DFT results

| Compound | Symmetry | Method | DOS near EF (about ±0.2 eV) [states/eV per atom] | Voigt–Reuss–Hill shear modulus [GPa] | E_VRH [GPa] | Elastic tensor component C11 [GPa] | Elastic tensor component C12 [GPa] | Elastic tensor component C13 [GPa] |
|---|---|---|---|---|---|---|---|---|
| Mg1 Si2 Sr1 Zn1 | P42/mmc | r2SCAN meta-GGA | 0.239 | 44.17 | 107.0 | 122.5 | 25.56 | 35.71 |